{"compound": "Co2Al", "space_group": "P4/mmm", "method": "r2SCAN meta-GGA", "bulk modulus [GPa]": 183}
{"compound": "Li2Zn2W2O9", "space_group": "P-3c1, #165", "method": "r²SCAN+rVV10", "bulk modulus [GPa]": 108}
{"compound": "AlGeO3", "space_group": "P-31m, #162", "method": "r2SCAN meta-GGA", "bulk modulus [GPa]": 137}
{"compound": "Y4Ga2O", "space_group": "I4/mmm, #139", "method": "r2SCAN meta-GGA", "bulk modulus [GPa]": 77}